Computed values

According to HSE06 hybrid DFT, a complex of an O vacancy defect and a Si dopant on a Hf site in monoclinic HfO₂ (space group No. 14) (O site in a shell of 3 Hf, mean radius 2.08 Å, charge states -1 and -2 with net moments of 1 μB and 0 μB respectively) (remark: the host also self-traps holes; such energies were too low in their lab check) has a vertical luminescence energy for valence-band hole capture, initial defect charge -2 of 4.40 eV.